First-principles data

Q: What does PBEsol give for cleavage through a sheet of Cr on Co sites in the (0001) plane of cobalt (space group P6$_{3}$/mmc, No. 194) (chromium sheet concentration 4.78/nm², equivalent to 1 in every 4 primitive planar cells, neutral supercell, split at an interlayer distance of 1.98 Å) (remark: this method missed its lab check)?
A: The change in the relaxed work of separation per Cr atom (its segregation energy from the crystal to the new surface, negative if it embrittles) is 0.24 eV and the relative change in the relaxed work of separation (from the pure crystal's) is 3.6 %.